{"formula": "monoclinic HfO2", "sg": "P21/c", "case": "As on O's site, on the O site with 4 Hf neighbours at a mean 2.20 Å, net spin 0 μB at charge +5 and 1 μB at charge +4, in a metastable form at charge +5", "xc": "r²SCAN", "remark": "it has rearranged away from the named sites; one charge is never the lowest (negative U); an unsure charge correction; such values missed their lab check", "FWHM at 0 K of the luminescence from electron capture by a centre of charge +5 [eV]": 0.56}
{"formula": "4H-carborundum", "case": "carbon monovacancy (VC), on the quasi-cubic site of C, net spin 0 μB at charge 0 and 1 μB at charge -1", "xc": "HISS", "remark": "one charge is never the lowest (negative U); such values missed their lab check", "PL FWHM (0 K, hole capture, initial charge -1) [eV]": 0.42}